DFT results

- amorphous phase of GeS2, one HCl molecule, saddle point at a single cell's diffusion bottleneck, whose center is 2.34 Å from the closest atom of the guest-free glass, closest contact d(H–S) = 2.69 Å: r2SCAN+rVV10 (remark: a learned potential made the glass; for the intact gas, which may also react with the glass; the top is approximate, as no saddle converged) QTAIM charge of the molecule -0.01 e, molecular bond distance d_mol 1.284 Å, maximum atomic displacement of the glass 1.21 Å, E_strain (glass) 0.49 eV